Calculated properties

| Formula | System | Theory | Remark | Shortest bond from adsorbate C to surface Ru [Å] | Shortest bond from adsorbate S to surface Ru [Å] | Shortest bond from adsorbate O to surface Ru [Å] | Largest change in S-C bond length on adsorption [Å] | Largest change in C-O bond length on adsorption [Å] |
|---|---|---|---|---|---|---|---|---|
| COS on Ru(0001) precovered with 0.25 ML O in hcp sites, (2×2) cell | coverage 0.99 per nm², intact | r2SCAN+rVV10 | partly dissociated, with a bond stretched by over 18%; at best metastable, as a reacted form is lower in r2SCAN+rVV10 | 2.02 | 2.36 | 2.26 | 0.286 | 0.090 |